Simulation summary

Crystal; Symmetry; Functional; Result
Ti3Nb3Si2; R32; r2SCAN; "nearest neighbours (Ti–Nb) 2.52 Å; nearest neighbours (Ti–Si) 2.79 Å"
Ra4YbMn3O12; R-3m, rhombohedral; r²SCAN+U; "nearest neighbours (Mn–O) 1.87 Å; nearest neighbours (Yb–O) 2.18 Å; nearest neighbours (Ra–O) 2.90 Å"
Na2YNpTe4; P2/m; r²SCAN+rVV10; "nearest neighbours (Y–Te) 3.09 Å; nearest neighbours (Np–Te) 3.15 Å; nearest neighbours (Na–Te) 3.20 Å"
AgNi2AsO6; R3, rhombohedral; r²SCAN+U; "nearest neighbours (As–O) 1.81 Å; nearest neighbours (Ni–O) 1.98 Å; nearest neighbours (Ag–O) 2.13 Å"
Pd2AgSn8; C2/m, monoclinic; r2SCAN; "nearest neighbours (Pd–Sn) 2.71 Å; nearest neighbours (Ag–Sn) 2.83 Å"
Sr6Ag3Ge5; Cm, monoclinic; r2SCAN; "nearest neighbours (Ge–Ge) 2.59 Å; nearest neighbours (Ag–Ge) 2.72 Å; nearest neighbours (Sr–Ag) 3.22 Å; nearest neighbours (Sr–Ge) 3.25 Å"
ZnTiAs2O6; Pm; r2SCAN; "nearest neighbours (As–O) 1.76 Å; nearest neighbours (Ti–O) 1.85 Å; nearest neighbours (Zn–O) 1.94 Å"
Ba6PdSb2N; P2_1/c, monoclinic; r²SCAN+rVV10; "nearest neighbours (Ba–N) 2.73 Å; nearest neighbours (Ba–Pd) 3.09 Å; nearest neighbours (Ba–Sb) 3.46 Å"
Ba9Nb2O(CN2)N8; P-1; r2SCAN; "nearest neighbours (C–N) 1.23 Å; nearest neighbours (Nb–N) 1.93 Å; nearest neighbours (Ba–N) 2.61 Å; nearest neighbours (Ba–O) 2.62 Å"
La2IrSi3; P6/mmm, hexagonal; r2SCAN; "nearest neighbours (Ir–Si) 2.38 Å; nearest neighbours (La–Si) 3.24 Å"
La2Ir4AuSb3; P-4m2, tetragonal; r2SCAN; "nearest neighbours (Ir–Sb) 2.52 Å; nearest neighbours (Ir–Au) 2.68 Å; nearest neighbours (La–Ir) 3.31 Å"
Ir2ZnB; Cmcm, orthorhombic; r2SCAN; "nearest neighbours (Ir–B) 2.18 Å; nearest neighbours (Zn–B) 2.56 Å"
C16H14CuO6; P21/c; r²SCAN+rVV10; "nearest neighbours (H–O) 0.99 Å; nearest neighbours (H–C) 1.08 Å; nearest neighbours (C–O) 1.23 Å; nearest neighbours (C–C) 1.39 Å; nearest neighbours (Cu–O) 1.92 Å"
Ba3Au3Zn; C2/m; r2SCAN; "nearest neighbours (Au–Zn) 2.61 Å; nearest neighbours (Au–Au) 2.94 Å; nearest neighbours (Ba–Au) 3.37 Å; nearest neighbours (Ba–Zn) 3.44 Å"
Ca2MgPoO6; P21/c; r2SCAN; "nearest neighbours (Po–O) 2.04 Å; nearest neighbours (Mg–O) 2.09 Å; nearest neighbours (Ca–O) 2.33 Å"
C16H14N2OS; P2_1, monoclinic; r²SCAN+rVV10; "nearest neighbours (C–H) 1.08 Å; nearest neighbours (C–N) 1.16 Å; nearest neighbours (C–O) 1.21 Å; nearest neighbours (C–C) 1.37 Å; nearest neighbours (C–S) 1.74 Å"
congolite (iron chlorine boracite); -; r²SCAN+U; "nearest neighbours (B–O) 1.37 Å; nearest neighbours (Fe–O) 2.02 Å; nearest neighbours (Fe–Cl) 2.54 Å"
NiMnVS4; Imma; r2SCAN; "nearest neighbours (Ni–S) 2.18 Å; nearest neighbours (V–S) 2.40 Å; nearest neighbours (Mn–S) 2.41 Å"
Li2BaTiS4; I-42m, tetragonal; r2SCAN; "nearest neighbours (Ti–S) 2.27 Å; nearest neighbours (Li–S) 2.53 Å; nearest neighbours (Ba–S) 3.19 Å"
Ba2PdAg; P4/mmm, tetragonal; r2SCAN; "nearest neighbours (Ba–Pd) 3.36 Å; nearest neighbours (Ba–Ag) 3.52 Å"
La(SO4)Cl; P2_1/c, monoclinic; r2SCAN; "nearest neighbours (S–O) 1.46 Å; nearest neighbours (La–O) 2.44 Å; nearest neighbours (La–Cl) 2.94 Å"
Tl2Rh2PuO6; C2/m, monoclinic; r2SCAN; "nearest neighbours (Rh–O) 2.07 Å; nearest neighbours (Pu–O) 2.24 Å; nearest neighbours (Tl–O) 2.82 Å"
olivine iron germanium sulfide; -; r2SCAN; "nearest neighbours (Ge–S) 2.22 Å; nearest neighbours (Fe–S) 2.40 Å"
Y2Rh3PtGa4; P-4m2, tetragonal; r2SCAN; "nearest neighbours (Rh–Ga) 2.42 Å; nearest neighbours (Pt–Ga) 2.49 Å; nearest neighbours (Y–Ga) 3.17 Å"